{"compound": "VAlB4", "space_group": "Immm", "method": "r²SCAN", "net magnetic moment μ [Bohr magnetons per atom]": 0.00}
{"compound": "Ba2Pd", "space_group": "Pnma, #62", "method": "r²SCAN", "net magnetic moment μ [Bohr magnetons per atom]": 0.00}
{"compound": "Li5Nb5W3O24", "space_group": "P1", "method": "r²SCAN", "net magnetic moment μ [Bohr magnetons per atom]": 0.00}
{"compound": "La2S", "space_group": "R-3m", "method": "r²SCAN", "net magnetic moment μ [Bohr magnetons per atom]": 0.00}
{"compound": "Ba3Te2O9", "space_group": "P63/mmc, #194", "method": "r²SCAN", "net magnetic moment μ [Bohr magnetons per atom]": 0.00}
{"compound": "ZnAu2Cl4", "space_group": "P42/nnm", "method": "r²SCAN+rVV10", "net magnetic moment μ [Bohr magnetons per atom]": 0.00}
{"compound": "BiTe", "space_group": "P-3m1, #164", "method": "r²SCAN+rVV10", "net magnetic moment μ [Bohr magnetons per atom]": 0.00}
{"compound": "SnP2O4F5", "space_group": "I4/m, #87", "method": "r²SCAN+rVV10", "net magnetic moment μ [Bohr magnetons per atom]": 0.00}
{"compound": "ScNbNi2P16", "space_group": "P312, #149", "method": "r²SCAN", "net magnetic moment μ [Bohr magnetons per atom]": 0.00}
{"compound": "montroydite (HgO)", "space_group": "Pnma", "method": "GGA-PBEsol", "net magnetic moment μ [Bohr magnetons per atom]": 0.00}
{"compound": "CaRhGeH", "space_group": "P-6m2, #187", "method": "r²SCAN", "net magnetic moment μ [Bohr magnetons per atom]": 0.00}
{"compound": "Cd2At2IO9(IO3)", "space_group": "P21, #4", "method": "r²SCAN+rVV10", "net magnetic moment μ [Bohr magnetons per atom]": 0.00}
{"compound": "GaAsO4", "space_group": "C2221, #20", "method": "r²SCAN", "net magnetic moment μ [Bohr magnetons per atom]": 0.00}
{"compound": "cubic perovskite TlMnCl3", "space_group": "Pm-3m, #221", "method": "r²SCAN+rVV10", "net magnetic moment μ [Bohr magnetons per atom]": 0.00}
{"compound": "BaSr2GaS4Cl", "space_group": "I4/mcm", "method": "r²SCAN+rVV10", "net magnetic moment μ [Bohr magnetons per atom]": 0.00}
{"compound": "Se2Cl2", "space_group": "P21/c, #14", "method": "r²SCAN+D4", "net magnetic moment μ [Bohr magnetons per atom]": 0.00}
{"compound": "Ag4TeS7", "space_group": "R3", "method": "GGA-PBEsol", "net magnetic moment μ [Bohr magnetons per atom]": 0.00}
{"compound": "Ba3TiS5", "space_group": "Pnma, #62", "method": "r²SCAN+rVV10", "net magnetic moment μ [Bohr magnetons per atom]": 0.00}
{"compound": "PbReO4Cl", "space_group": "P3m1, #156", "method": "r²SCAN", "net magnetic moment μ [Bohr magnetons per atom]": 0.00}
{"compound": "Rb3Lu2(AsO4)3", "space_group": "C2/c, #15", "method": "r²SCAN", "net magnetic moment μ [Bohr magnetons per atom]": 0.00}
{"compound": "Nb2Ni3Ge", "space_group": "P63/mmc", "method": "r²SCAN", "net magnetic moment μ [Bohr magnetons per atom]": 0.52}
{"compound": "Tc2Rh", "space_group": "Cmcm, #63", "method": "r²SCAN", "net magnetic moment μ [Bohr magnetons per atom]": 0.00}
{"compound": "BeWO4", "space_group": "P2/c, #13", "method": "r²SCAN", "net magnetic moment μ [Bohr magnetons per atom]": 0.00}
{"compound": "AgIF2", "space_group": "R-3m, #166", "method": "r²SCAN+D4", "net magnetic moment μ [Bohr magnetons per atom]": 0.00}
{"compound": "NbAl2B6", "space_group": "P6/mmm, #191", "method": "GGA-PBEsol", "net magnetic moment μ [Bohr magnetons per atom]": 0.00}
{"compound": "PdSiS", "space_group": "Pca21", "method": "r²SCAN", "net magnetic moment μ [Bohr magnetons per atom]": 0.00}
{"compound": "PbCl4", "space_group": "P-43m, #215", "method": "r²SCAN+rVV10", "net magnetic moment μ [Bohr magnetons per atom]": 0.00}
{"compound": "NaMo2Te4F", "space_group": "P63/mmc, #194", "method": "r²SCAN+rVV10", "net magnetic moment μ [Bohr magnetons per atom]": 0.00}
{"compound": "LuCI", "space_group": "C2/m", "method": "r²SCAN+rVV10", "net magnetic moment μ [Bohr magnetons per atom]": 0.00}
{"compound": "Pd2HgZn", "space_group": "I4/mmm", "method": "GGA-PBE", "net magnetic moment μ [Bohr magnetons per atom]": 0.00}
{"compound": "BiAlBr6", "space_group": "R3, #146", "method": "r²SCAN+rVV10", "net magnetic moment μ [Bohr magnetons per atom]": 0.00}
{"compound": "RbBa2I4Cl", "space_group": "I4/mcm, #140", "method": "r²SCAN+rVV10", "net magnetic moment μ [Bohr magnetons per atom]": 0.00}